Simulation summary

Task: estimate the r2SCAN shifted to the HSE06 gap result for KGaH2 [Cmcm, orthorhombic].
Answer: refractive index at 589 nm (along a) 2.01, refractive index at 589 nm (along b) 2.08 and refractive index at 589 nm (along c) 4.64

Q: What does r2SCAN+U shifted to the HSE06 gap give for hexagonal SrNiO3 [P63/mmc, hexagonal]?
A: The refractive index at 589 nm (across c) is 2.46 and the refractive index at 589 nm (along c) is 2.76.

Task: estimate the r2SCAN+rVV10 shifted to the HSE06 gap result for As2OS2 [P-1].
Answer: refractive index at 589 nm (at 24° from c) 2.72, refractive index at 589 nm (at 50° from a) 2.91 and refractive index at 589 nm (at 9° from b) 3.04

Task: estimate the r2SCAN+rVV10 shifted to the HSE06 gap result for BaTb2Te4 [Pnma].
Answer: refractive index at 589 nm (along a) 3.12, refractive index at 589 nm (along b) 3.31 and refractive index at 589 nm (along c) 3.22

Task: estimate the r2SCAN shifted to the HSE06 gap result for Ag2BiGaS4 [Pmn21, orthorhombic].
Answer: refractive index at 589 nm (along a) 3.26, refractive index at 589 nm (along b) 2.71 and refractive index at 589 nm (along c) 2.90

Q: What does r2SCAN shifted to the HSE06 gap give for PoO(SeO3) [Ima2, orthorhombic]?
A: The refractive index at 589 nm (along a) is 2.29, the refractive index at 589 nm (along b) is 2.15 and the refractive index at 589 nm (along c) is 2.14.

Task: estimate the r2SCAN+U shifted to the HSE06 gap result for Sr3BiMnO6 [P21/c, monoclinic].
Answer: refractive index at 589 nm (along b) 2.03, refractive index at 589 nm (at 13° from c) 2.09 and refractive index at 589 nm (at 32° from a) 2.11

Q: What does r2SCAN shifted to the HSE06 gap give for Cu3RhF9 [Cc, monoclinic]?
A: The refractive index at 589 nm (along b) is 1.69, the refractive index at 589 nm (at 21° from a) is 1.77 and the refractive index at 589 nm (at 59° from c) is 1.82.